First-principles data

crystal	system	functional	remark	thermochemical threshold energy at 0 K [eV]
gas-phase dissociative electron attachment e⁻ + GaCpCl2 → GaCpCl + Cl⁻	-	B2GP-PLYP-D3(BJ)//ωB97X-D3(BJ)	not checked against measurements	0.64
gas-phase dissociative ionization e⁻ + SiH(NEt2)2 → SiH(NEt2)⁺ + NEt2 + 2 e⁻	-	PBE0-D3(BJ)//ωB97X-D3(BJ)	not checked against measurements	9.86
the gas-phase ion-pair formation e⁻ + Hf(SH)2 → Hf(SH)⁺ + SH⁻ + e⁻	-	PBE0-D3(BJ)//ωB97X-D3(BJ)	not checked against measurements	8.53
gas-phase dissociative ionization e⁻ + Si(OH)(OtBu) → Si(OH) + OtBu⁺ (rearranged) + 2 e⁻	-	ωB97M-V//ωB97X-D3(BJ)	not checked against measurements	10.72
O⁻ production by DEA to gas-phase HSO2 with S(O)H as the neutral fragment	-	r²SCAN-D4//ωB97X-D3(BJ)	not checked against measurements	2.53
the gas-phase dissociative electron attachment e⁻ + WCl → W⁻ + Cl	-	CCSD(T)//ωB97X-D3(BJ)	not checked against measurements	3.04
gas-phase ion-pair formation e⁻ + AlMe(NEt2) → AlMe⁺ + NEt2⁻ + e⁻	-	r²SCAN-D4//ωB97X-D3(BJ)	not checked against measurements	9.39
Cl⁻ production by DEA to gas-phase AlCl2(NH3) with AlCl(NH3) as the neutral fragment	-	B2GP-PLYP-D3(BJ)//ωB97X-D3(BJ)	not checked against measurements	0.20
gas-phase ion-pair formation e⁻ + Ru(C6H6)(cod) → Ru(cod)⁻ + C6H6⁺ + e⁻	cod: 1,5-cyclooctadiene	B2GP-PLYP-D3(BJ)//ωB97X-D3(BJ)	not checked against measurements	11.87
gas-phase dissociative electron attachment e⁻ + Ga(allyl)2 → Ga(allyl)⁻ (rearranged) + allyl	-	ωB97M-V//ωB97X-D3(BJ)	not checked against measurements	0.61
the gas-phase dissociative electron attachment e⁻ + Fe(OH)2 → Fe(OH)⁻ + OH	-	PBE0-D3(BJ)//ωB97X-D3(BJ)	not checked against measurements	3.35
ion-pair production in the gas phase (e + CH2Br2 → CH2Br⁺ + Br⁻ + e)	-	CCSD(T)//ωB97X-D3(BJ)	not checked against measurements	8.01
Br⁻ production by DEA to gas-phase CrBr4 with CrBr3 as the neutral fragment	-	ωB97M-V//ωB97X-D3(BJ)	not checked against measurements; unsure, as CCSD(T) disagrees	-1.63
the gas-phase dissociative electron attachment e⁻ + C2H5F → CH2FCH2⁻ (as loosely held pieces) + H	parent molecule: fluoroethane	B2GP-PLYP-D3(BJ)//ωB97X-D3(BJ)	not checked against measurements	2.44
reaction GeCl3(OAc)(g) + e⁻ → GeCl3⁻(g) + OAc(g)	-	ωB97M-V//ωB97X-D3(BJ)	not checked against measurements	-0.08
the gas-phase dissociative electron attachment e⁻ + HfCp2(NH2) → HfCp2⁻ + NH2	-	B2GP-PLYP-D3(BJ)//ωB97X-D3(BJ)	not checked against measurements	4.42